DFT results

Formula & System & Theory & Remark & ΔE‡ relative to the separated reactants [eV] & ΔE‡ (from the adsorbed state) [eV] & ΔE_rxn (separated reactants → adsorbed products) [eV] & Energy of the separated products relative to the separated reactants [eV] \\
\hline
amorphous SiO2 with 4.1 OH/nm² & reaction O-H* + Ru(EtCp)2 → O-Ru(EtCp)* + EtCpH (Ru(EtCp)2 = bis(ethylcyclopentadienyl)ruthenium) at a full inhibitor layer of trimethoxy(phenyl)silane (bound by SiPh(OMe)3 + H* → SiC8H11O2* + CH4O; 2.1 per nm²), less one molecule per cell,, 1.45 nm² surface unit cell & optB88-vdW//r2SCAN+rVV10 & not checked against measurements; one patch of a glass that a learned potential made; the reference layer relaxed to a lower form; the slab has a lower form & 0.49 & 1.76 & -0.10 & 1.79 \\